Calculations on the gas-phase ion-pair formation e⁻ + InMe2(NMe2) → InMe(NMe2)⁺ + CH3⁻ + e⁻ with r2SCAN-D4//ωB97X-D3(BJ) (remark: not checked against measurements) yield an E_th (thermochemical, 0 K) of 8.76 eV.

Calculations on hydrogen interstitial close to the amorphous HfO2/amorphous In2O3 interface (6.8 Å inside a-In2O3 from interface 2, coordinated by 1 O (q = +1) or 2 In (q = -1), E_F = E_V of a-In2O3, H2 molecule reference) with HSE06 (remark: one site in one model; not checked against measurements) yield an E^f (q = +1) of -3.47 eV.

With r²SCAN, we obtain for one fluorine atom introduced into the amorphous Ta2N structure (in one cell, at the highest saddle of the easiest endless path, with nearby atoms Ta 2.08, Ta 2.10, Ta 2.12, N 2.38, Ta 2.54 Å away, without zero-point energy) (remark: not checked against measurements; for H in metallic glasses such barriers are mostly above the measured ones; a learned potential made the glass) an E_a,perm (per atom, vs. F2 gas) of -1.20 eV.

With rev-vdW-DF2 on r2SCAN+rVV10 geometries, we obtain for one W atom on free-standing monolayer 1H-MoTe2 with O in place of one Te of the upper face (remark: the same calculation in r2SCAN+rVV10 missed its lab check; the top is a crossing of two electronic states) a ΔE_TS for atom permeation, referenced to the gas-phase atom of -1.09 eV and an energy relative to an adatom on the pristine sheet at the transition state for passing through of 0.66 eV.

Calculations on gaseous CaI2 (name: calcium diiodide) with ωB97M-V//ωB97X-D3(BJ) yield a calcium 4s content of the orbital containing the added electron in the relaxed negative ion of 68 %, an iodine 5p content of the orbital containing the added electron in the relaxed negative ion of 7 %, a weight of the relaxed anion's excess-electron orbital outside the span of the occupied free-atom shells of 22 % and a root-mean-square orbital radius r_rms of the excess electron (relaxed anion) of 2.7 angstrom.

Calculations on the gas-phase electron-impact dissociative ionization e + SeF2 → SeF⁺ + F + 2e with r2SCAN-D4//ωB97X-D3(BJ) (remark: not checked against measurements) yield an E_th (thermochemical, 0 K) of 13.31 eV.

With optB88-vdW//rev-vdW-DF2, we obtain for an atom of chlorine bound to the Si-terminated (112) face of tetragonal MoSi2 already covered with 16.9 extra silicon atoms per square nanometer (supercell area of 1.24 nm²) (remark: the same calculation in rev-vdW-DF2 missed its lab check on clean surfaces; the surface itself rearranges; the layer rearranges into a lower form than its reference; the layer has a lower arrangement that the search missed) an adsorption energy (negative values indicate binding) of -3.87 eV and an adsorption energy relative to that on the clean surface (positive = destabilized) of -0.10 eV.

With r²SCAN, we obtain for the 11 non-hydroxyl O atoms (those within 4 Å of the defect) at interstitial H (charge -1; as a hydroxyl; nearest metals Ga at 2.3 Å, Ga at 2.5 Å, In at 2.7 Å, In at 2.9 Å and Ga at 2.9 Å) in amorphous InGaZnO4 cooled from the melt at 3 K/ps (remark: not checked against measurements; a learned potential made the glass; it may ionize in a larger cell; metals trap two of the electrons, and in HSE06 such forms are almost never as stable as charge +1; includes a lasting rearrangement of the glass; without the cell's charged background, about 0.2 eV higher per unit of positive charge) an average initial-state O 1s core-level binding energy shift relative to the same atoms in the defect-free structure of -0.04 eV.

Calculations on atomic Br adsorbed on bare NiAl(110) (coverage 1.08 per nm²) with r2SCAN+rVV10 yield a Bader charge on the adsorbate (net, positive for electron loss) of -0.62 e, a work function change upon adsorption of -0.12 eV and an absolute value of the Hirshfeld magnetic moment on the adsorbate of 0.00 μ_B.

With r2SCAN+rVV10, we obtain for the etch step (*O)2SiF2 + CF4(g) → (*O)SiF3 + *OCF3 (CF4 breaking the Si-O back bond) on amorphous SiO2 with 4.1 × 10¹⁴ F atoms/cm² (Si site with initial bond lengths Si-F 1.56, 1.58 Å and Si-O 1.60, 1.61 Å, breaking the 1.61 Å bond, 1.45 nm² cell) (remark: one patch of a glass that a learned potential made; one site of one small amorphous model; the surface is metastable, as it has a lower form) a ZPE correction to E_a (adsorbed state → TS) of -0.02 eV, a ΔE_ZPE of the transition state vs. separated reactants of -0.01 eV, a ZPE correction to E_ads (before reaction) of 0.02 eV and a change in zero-point energy from the separated reactants to the product of 0.02 eV.

Calculations on S trapped at a vacancy in Mo [Im-3m] (S next to 13 Mo, including the vacancy's formation, S taken from H2S with release of H2) with PBEsol on rescaled r2SCAN geometries (remark: not checked against measurements) yield a heat of solution without zero-point correction of 1.00 eV and an energy of dissolution (r2SCAN ZPVE included) of 0.89 eV.

With ωB97M-V//ωB97X-D3(BJ), we obtain for the gas-phase ion-pair formation e⁻ + Al(O2CH)2 → Al(O2CH)⁺ + O2CH⁻ + e⁻ (remark: not checked against measurements) an E_th (thermochemical, 0 K) of 8.58 eV.

Calculations on an O atom (bonded to 2 In and 1 Ga; 3.32 Å from the defect) at an O vacancy (charge +2; the missing O was bonded to 3 In and 1 Ga; nearest metals In at 2.1 Å, In at 2.5 Å, In at 2.5 Å, Ga at 2.8 Å and Ga at 3.7 Å) in amorphous indium gallium zinc oxide with an atomic ratio of In:Ga:Zn = 3:2:1 with r²SCAN (remark: such values missed their lab check; a learned potential made the glass) yield a ¹⁷O quadrupolar coupling constant C_Q of 5.44 MHz and an EFG asymmetry parameter η of 0.62.

With ωB97M-V/C-PCM//B3LYP-D4, we obtain for the aqueous cleavage of the Si-O bond of Si(OPO(OH)2)(OSiH3)2-OSiH3 (a cluster model of SiO2) by HF with H3O⁺ (associative route in 1 M pre-associated etchant with 3 extra explicit solvent waters) (remark: this method missed its lab check) a relative Gibbs energy of the post-reaction complex (25 °C, separated reactants as zero) of 0.5 kJ/mol.

With r2SCAN ΔSCF on HSE06 geometries, we obtain for a Si atom (bonded to 4 O at 1.61 to 1.63 Å; 5.6 Å into the amorphous SiO2 from the interface) in a stack of SiO2 on relaxed Si0.25Ge0.75(001) (remark: atoms' shifts narrowly missed their lab check; one small model of the interface; the alloy is an ordered stand-in; the frozen core made Si's shifts 12% too large in test molecules; includes this model's interface dipole) a Si 2p binding energy shift relative to the average inside the Si0.25Ge0.75 layer of 4.47 eV.

With LDA on r2SCAN geometries, we obtain for the γ-line for a rigid shift of 1/3[1-100] on the (0001) plane of BeO [P63mc] (glide-set plane) (remark: not checked against measurements) a γ_us (normal relaxation only) of 1863 mJ/m² and a γ-surface energy at the full slip vector, atoms relaxed only perpendicular to the slip plane of 65.4 mJ/m².

With r²SCAN, we obtain for Al on Si's site next to C on Si's site in diamond cubic Si [Fd-3m] (charge -1, C3v symmetry) a mean C–Si distance over 3 neighbors of the defect C atom in a 64-site cell with one k-point of 1.985 angstrom, an Al-C bond distance at the defect in the 64-site cell with one k-point of 2.100 angstrom and a net spin magnetic moment of 0 μ_B.

Calculations on the aqueous equilibrium [Y(H2O)8]³⁺ + C2H4O7P2⁴⁻ ⇌ [Y(C2H5O7P2)(OH)(H2O)6]⁻ + H2O (ligand, in any protonation state: 1-hydroxyethane-1,1-diphosphonate) with ωB97M-V/SMD//B3LYP-D4 with 12 explicit outer waters (remark: this method missed its lab check; the method's mean absolute error on like measurements is 1.8 log units) yield a log10 of the stability constant at 25 °C of 14.9 and a standard Gibbs free energy of reaction at 25 °C of -84.9 kJ/mol.

Calculations on (Li, Sc)-codoped w-ZnO with Li on 8.33% and Sc on 8.33% of cation sites (zero stress, single Zn40Li4Sc4O48 SQS, monodomain state) with PBEsol (remark: not checked against measurements) yield a C11 of 183 GPa, a C12 of 111 GPa, a C13 of 93 GPa, a C33 of 155 GPa and a C44 of 35 GPa.

Calculations on F at the Se position in As2Se3 [C2/m] (4i Wyckoff site, 3 As neighbours, mean distance 2.64 Å) with r2SCAN+rVV10 yield a Bader charge on F for defect charge state q = +1 of -0.71 e and a Bader charge on F for defect charge state q = -1 of -0.73 e.

With r²SCAN, we obtain for the Ag-F complex formed by replacing two Cu atoms with one Ag and one F in Cu [Fm-3m] (108-site supercell, 2.80 Å apart, on lattice sites 2.53 Å apart, sharing no host neighbours) a relaxation volume change ΔV_rel on pairing of -0.4 Å3, a largest displacement among the host lattice atoms of 0.12 angstrom, an Ag Bader charge of -0.10 e, a d_min(Ag-Cu) of 2.58 angstrom, an Ag off-site displacement of 0.11 angstrom and a F Bader charge of -0.75 e.

Calculations on the reaction Si-H + H2O → Si-OH + H2 of one molecule with one Si-H bond in hydrogenated amorphous silicon carbonitride (a-SiCN:H, 21 at.% H, Si46N32C26H28 cell) (single representative site, d(Si–H) = 1.46 Å, attacked Si coordination: 1 H + 3 N, leaving H coordination: 1 Si) with rev-vdW-DF2 on r2SCAN+rVV10 geometries (remark: barely checked against measurements; the glass is a bond-switching model; this glass's gap and easiest reactions may be those of defects; probably about 0.2 eV too low, to judge by coupled cluster on molecules) yield a transition-state energy relative to the gas-phase molecule and pristine glass of 1.71 eV.

With PBEsol ΔSCF on r2SCAN+rVV10 geometries, we obtain for a surface N atom (bonded to 6 Ta; 1.5 Å below the surface's top heavy atom; one of 12 alike) of bare θ-TaN(0001), ending in Ta (remark: its lab check passed, but had no case like this) a N 1s binding energy (referenced to the Fermi level, calibrated to one measured line) of 398.04 eV and a binding energy offset of the nitrogen 1s photoemission peak from the substrate's own peak of -0.18 eV.

With r²SCAN, we obtain for the bound C–vacancy pair, with the vacancy on the Ti site, in Ti2N [P42/mnm] (carbon with 6 Ti and 1 N in its coordination shell) a C Bader charge of -1.86 e and a QTAIM atomic basin volume of C of 12.2 Å3.